At the r2SCAN+rVV10 level, Ag2BeSiTe4 (space group I-4) shows an rms thermal displacement of Te atoms parallel to c at 298 K of 0.124 Å and an rms displacement of Te perpendicular to c at 298 K of 0.113 Å. According to DFT (r2SCAN), LSAO (SrLaAlO4) (space group I4mm) has an rms thermal displacement of O atoms parallel to c at 298 K of 0.075 Å and an rms displacement of O perpendicular to c at 298 K of 0.077 Å.